Calculated properties

* wurtzite GaN with Zn on 8.33% of the cation sites and Zr on 8.33% of the cation sites, stress-free, one quasi-random Ga40Zn4Zr4N48 cell: r²SCAN+rVV10 (remark: not checked against measurements) c-axis longitudinal speed of sound under open-circuit conditions 7.58 km/s
* wurtzite GaN co-doped with Ca (8.33% of cation sites) and Zr (8.33% of cation sites), (0001) layer biaxially strained by -2%, one Ga$_{40}$Ca$_{4}$Zr$_{4}$N$_{48}$ quasirandom cell, no configurational averaging: r²SCAN+rVV10 (remark: not checked against measurements) c-axis longitudinal speed of sound under open-circuit conditions 7.61 km/s
* wurtzite AlN co-doped with Mg (12.5% of cation sites) and Zr (12.5% of cation sites), σ = 0, single SQS configuration, Al$_{36}$Mg$_{6}$Zr$_{6}$N$_{48}$: r²SCAN+rVV10 c-axis longitudinal speed of sound under open-circuit conditions 9.13 km/s
* wurtzite AlN with Mg on 12.5% of the cation sites and Zr on 12.5% of the cation sites, with the dopants confined to every second basal plane, stress-free, Al36Mg6Zr6N48 cell: r²SCAN+rVV10 c-axis longitudinal speed of sound under open-circuit conditions 9.42 km/s
* wurtzite Al$_{0.75}$Sc$_{0.25}$N doped with 16.7% La on the cation sites, (0001) layer biaxially strained by +1%, one Al$_{28}$Sc$_{12}$La$_{8}$N$_{48}$ quasirandom cell, no configurational averaging: LDA (remark: not checked against measurements) c-axis longitudinal speed of sound under open-circuit conditions 7.31 km/s
* wurtzite Al$_{0.67}$Sc$_{0.33}$N alloyed with Mg at 8.33% of the metal sites and O at 8.33% of the non-metal sites, σ = 0, single SQS configuration, Al$_{28}$Sc$_{16}$Mg$_{4}$N$_{44}$O$_{4}$: r²SCAN c-axis longitudinal speed of sound under open-circuit conditions 8.57 km/s
* wurtzite AlN with Gd on 33.3% of the cation sites, (0001) film at 0% biaxial strain, one quasi-random Al32Gd16N48 cell: PBEsol (remark: not checked against measurements) c-axis longitudinal speed of sound under open-circuit conditions 6.72 km/s
* wurtzite GaN co-doped with Zn (16.7% of cation sites) and Ti (16.7% of cation sites), σ = 0, single SQS configuration, Ga$_{32}$Zn$_{8}$Ti$_{8}$N$_{48}$: PBEsol (remark: not checked against measurements) c-axis longitudinal speed of sound under open-circuit conditions 7.40 km/s
* magnesium-doped wurtzite ZnO, 50% of cation sites, column-ordered along the c direction, Zn$_{24}$Mg$_{24}$O$_{48}$ cell at its equilibrium lattice parameters: HSE06 (remark: not checked against measurements) c-axis longitudinal speed of sound under open-circuit conditions 7.12 km/s
* wurtzite Al$_{0.67}$Sc$_{0.33}$N doped with 8.33% B on the cation sites, (0001) layer biaxially strained by +1%, one Al$_{28}$Sc$_{16}$B$_{4}$N$_{48}$ quasirandom cell, no configurational averaging: PBEsol (remark: not checked against measurements) c-axis longitudinal speed of sound under open-circuit conditions 7.78 km/s
* wurtzite GaN with Gd on 33.3% of the cation sites, (0001) film at +2% biaxial strain, one quasi-random Ga32Gd16N48 cell: PBEsol (remark: not checked against measurements) c-axis longitudinal speed of sound under open-circuit conditions 5.69 km/s
* wurtzite Al$_{0.75}$Sc$_{0.25}$N co-doped with Ca (2.08% of cation sites) and Hf (2.08% of cation sites), σ = 0, single SQS configuration, Al$_{34}$Sc$_{12}$HfCaN$_{48}$: r²SCAN+rVV10 c-axis longitudinal speed of sound under open-circuit conditions 8.99 km/s